Calculated properties

DD-PBE0 on HSE06 geometries gives a N self-interstitial adjacent to a substitutional Y impurity at the Al site in w-AlN (charge state +2, total spin 1/2, approximate point group C1) a total aluminum spin population of 0.07 electrons, a total nitrogen spin population of 0.92 electrons and a total yttrium spin population of 0.01 electrons. DD-PBE0 on HSE06 geometries predicts that a substitutional vanadium impurity at the Al site in alpha-Al2O3 [R-3c, no. 167] (spin-1 center in the 0 charge state, symmetry close to C3) has a total aluminum spin population of 0.02 electrons, a total oxygen spin population of 0.14 electrons and a total vanadium spin population of 1.84 electrons.